1. diamond cubic elemental silicon (space group Fd$\bar{3}$m, cubic), complex of a selenium substitutional and a bismuth substitutional (Se$_\text{Si}$–Bi$_\text{Si}$), S = 1/2 center, net charge 0, symmetry ~C3v: HSE06 hybrid DFT (remark: probably depends on the cell's size) summed spin population Σρ(Bi) 0.01 electrons, summed spin population Σρ(Se) 0.03 electrons, summed spin population Σρ(Si) 0.96 electrons